Calculated properties

At the optB88-vdW//rev-vdW-DF2 level, the loss of one H atom from adsorbed C$_2$H$_5$ to the Rh(100) surface, leaving C$_2$H$_4$* and H* (remark: the same calculation in rev-vdW-DF2 missed its lab check) shows an activation energy from the adsorbed reactant of 0.28 eV.

According to rev-vdW-DF2, decomposition of adsorbed CCO to adsorbed CO and adsorbed atomic carbon on the Ir(100) surface (remark: this method missed its lab check) has an activation energy from the adsorbed reactant of 0.61 eV.

According to r2SCAN+rVV10//rev-vdW-DF2, CH$_3$OH(ad) → CH$_3$O(ad) + H(ad) on Cp/Ru(0001) (Cp precoverage 1.3 × 10¹⁴ cm⁻²) (surface cell area 1.59 nm²) (remark: the same calculation in rev-vdW-DF2 missed its lab check on clean surfaces' barriers) has an activation energy from the adsorbed reactant of 0.67 eV and a reverse reaction barrier with respect to separately adsorbed products of 1.42 eV.

At the rev-vdW-DF2 level, the elementary step Si$_2$H$_6$_ad → 2 SiH$_3$_ad on Mo(321) with a Br precoverage of 6.3 × 10¹⁴ atoms/cm² (surface cell area 1.11 nm²) (remark: this method missed its lab check on clean surfaces' barriers; an adsorbed state may be short-lived; it may split as it lands; the barrier may be far too high, as the path may not begin at the reactant's lowest pose; the layer rearranges into a higher form than its reference, and a lower one may exist; only an estimate, as no saddle converged) shows an activation energy from the adsorbed reactant of 0.89 eV.

At the rev-vdW-DF2 level, the reaction AlH(CH3)2* → AlH(CH3)* + CH3* on Al-terminated θ-CuAl2(001) precovered with 3.8 (Cp) per nm² (1.83 nm² cell) (remark: this method missed its lab check on clean surfaces' barriers; the surface itself rearranges; an adsorbed state may be short-lived; the barrier may be far too high, as the path may not begin at the reactant's lowest pose; the saddle has no imaginary mode on a rigid slab; the layer rearranges into a higher form than its reference, and a lower one may exist; the search may have missed a lower arrangement of the layer) shows an activation energy from the adsorbed reactant of 1.31 eV and a reverse reaction barrier with respect to separately adsorbed products of 0.41 eV.

According to rev-vdW-DF2, the reaction CH3C* → CH2C* + H* on Co/Si-terminated CoSi2(110) (remark: this method missed its lab check) has an activation energy from the adsorbed reactant of 0.98 eV.